First-principles data

rMS-RPBEl predicts that substitutional P on the Se site in ordered Mg₀.₅Cd₀.₅Se [P4̄m2] (1 in 16) has a net spin moment of the cell of 1 μB and a largest spin moment on one atom of 0.197 μB. HSE06 predicts that a CaNi₂O₅(100) slab [Pmmn] (5.4 Å film) (remark: doubtful: it includes the strain energy of another functional's geometry) has a surface energy of 0.85 J/m². PBEsol gives an AgAl(001) slab [Fd3̄m] (6.0 Å film) a surface energy of 1.16 J/m². r2SCAN predicts that substitutional As on the S site (next to 1 Hf, 1 Sn and 1 Zr) in ordered Hf₀.₅Zr₀.₅SnS₄ [C2/m] (1 in 32) has a substitution energy of 2.56 eV. PBEsol+DMFT predicts that Au substituting for Co in Fe4CoAl5 [P4/mmm] (1 in 4) has a largest lasting moment of a d shell in the paramagnet of 0.794 μB and a largest instantaneous moment of a d shell of 1.802 μB. PET-OMat-S (machine-learned potential) gives a CaPd₂Zn₂(100) slab [I4/mmm] (4.1 Å film) a surface energy of 0.84 J/m². SevenNet-0 (machine-learned potential) gives an ErOs₂Si₂(100) slab [I4/mmm] (6.2 Å film) a surface energy of 1.90 J/m². SevenNet-l3i5 (machine-learned potential) predicts that Al₃PdRh₂Zr₃ [P6̄2m] has an elastic constant C44 of 30.42 GPa, a Poisson's ratio (Hill average) of 0.419, a longitudinal speed of sound in a polycrystal of 4.907 km/s, a transverse speed of sound in a polycrystal of 1.829 km/s and an elastic Debye temperature of 237.5 K. HSE06 predicts that Cu2MoO5 [C2/m] has a theoretical band gap of 2.74 eV. r2SCAN gives a neutral vacant Zn site (site 2 of 2) in ordered Mg₀.₄Zn₀.₆S [Imm2] (30-atom cell) a net spin moment of the cell of 2 μB and a largest spin moment on one atom of 0.318 μB. In experiments on Bi2S3O12 (phase not stated), the formation enthalpy is -607.1 kcal/mol (298 K). HSE06 predicts that Bi2S3O12 [C2/c] has an energy of formation of -1.39 eV per atom. HSE06 predicts that a neutral vacant Zn site in Pd₂Pt₅Zn [C2/m] (32-atom cell) has a density of states within about 0.4 eV of the Fermi level of 0.731 states/eV per atom. r2SCAN predicts that Cd₅MgS₂Te₄ [P3m1] has a lattice constant a of 4.468 Å and a lattice constant c of 21.84 Å. r2SCAN+D3(BJ) gives a neutral Th antisite on the In site in InPtTh [P6̄2m] (27-atom cell) a density of states within about 0.4 eV of the Fermi level of 0.517 states/eV per atom. HSE06+D3(BJ) predicts that Nb2WReSe8 [Pmm2] has a density of states within about 0.4 eV of the Fermi level of 0.250 states/eV per atom, a spin polarisation near the Fermi level of 12.84 % and a largest spin moment on one atom of 0.372 μB. r2SCAN gives Sc4As3Te [P63/mmc] a density of states within about 0.4 eV of the Fermi level of 0.311 states/eV per atom. PET-MAD-S 1.6 (machine-learned potential) predicts that Hf₂Mo₉Ti [Immm] has a transverse speed of sound in a polycrystal of 2.821 km/s and an elastic Debye temperature of 368.3 K. r2SCAN predicts that AgCoH₆K₂ [P3̄m1] has a theoretical band gap of 2.12 eV. MACE-MPA-0 (machine-learned potential) gives AgInSn [R3m] a lowest optical phonon at the zone centre (negative if imaginary) of 42.37 cm⁻¹. vdW-DF3-opt2 predicts that a neutral Ti antisite on the Mo site (next to 6 Mo and 2 Ti) in Mo₃Ti [Cmmm] (36-atom cell) (remark: doubtful: the average over energy may be far from the value at the Fermi level itself, and can even change the other way) has a density of states within about 0.4 eV of the Fermi level of 0.908 states/eV per atom. r2SCAN gives an Al₃Pd₇(110) slab [C2/m] (3.9 Å film) a work function of 4.68 eV. PBEsol predicts that Mo₂N₃ [Cm] has a bulk modulus of 259 GPa. r2SCAN+SOC gives an Ir₅Mo₄V(110) slab [P4/mmm] (7.7 Å film) a work function of 4.73 eV. r2SCAN predicts that a (110)-oriented slab of Cu₂InZr (about 9 Å thick, with Co for the outermost Cu) (remark: doubtful) has a largest spin moment on one atom of 1.583 μB.